Calculated properties

The (10-11) surface of W7Ni6 (R-3m) (8.1-Å-thick slab) was studied in r²SCAN, where its work function equals 4.62 eV.
The (001) surface of Ti2Nb2C3 (C2/m) (5.3-Å-thick slab) was studied in GGA-PBEsol, where its density of states within about 0.2 eV of the Fermi level equals 0.853 states/eV per atom.
A neutral Zr vacancy (site 1 of 2) in Zr2TiMnS6 (R3) (30-atom cell) was studied in GGA-PBEsol, where its mean outward shift of the defect site's first shell of neighbours equals -0.034 Å and its largest shift of a host atom equals 0.274 Å.
Within PBEsol+DMFT, the (100) surface of FePd6Zn5 (C2/m) (6.5 Å film) is found to have a largest lasting moment of a d shell in the paramagnet of 2.802 μB and a largest instantaneous moment of a d shell of 2.889 μB.
Within r²SCAN, the (11-20) surface of Ni2CuAl4 (R-3m) (10.1-Å-thick slab) is found to have a density of states within about 0.2 eV of the Fermi level of 0.355 states/eV per atom.
Within r²SCAN, La5Zn3 (P4/mmm) is found to have a density of states within about 0.4 eV of the Fermi level of 1.021 states/eV per atom.
Within rVV10, neutral Sn on the Te site (SnTe) in HfSnS2Te2 (P-3m1) (pure-element reservoirs, 24-atom supercell) is found to have a defect formation energy of 1.89 eV.
Within r²SCAN, the (010) surface of HfZr2TiO8 (Imm2) (10.1 Å film) (remark: doubtful: a label or description may not fit the structure that was computed) is found to have a mean distance to the nearest neighbour of 1.965 Å, a distance between the film's outermost nuclei of 9.409 Å and a shortest distance between two atoms of 1.852 Å.
Within HSE, a Cd dopant on a Na site (CdNa) in Na2ThAg2Se4 (C2/m) (site fraction 1/8) (remark: doubtful: a hybrid seldom loses a moment, so this one has probably kept a false state from its start) is found to have a calculated widest gap near the Fermi level of 1.141 eV, a calculated gap between filled and empty levels of 0.000 eV, a net spin moment of the cell of 0.000 μB and a largest spin moment on one atom of 0.000 μB.
Within GGA-PBEsol, the (11-20) surface of NiCuSb2 (P-3m1) (6.1 Å film) is found to have a work function of 4.68 eV.
Within rSCAN, Co6BSn2 (Fm-3m) (remark: doubtful: the run may have ended in a false, metastable or unconverged electronic or spin state) is found to have a density of states within about 0.4 eV of the Fermi level of 1.028 states/eV per atom, a spin polarisation near the Fermi level of -57.03 % and a largest spin moment on one atom of 1.177 μB.
Within HSE, BaPtZn (P63/mmc) is found to have a density of states within about 0.2 eV of the Fermi level of 0.359 states/eV per atom.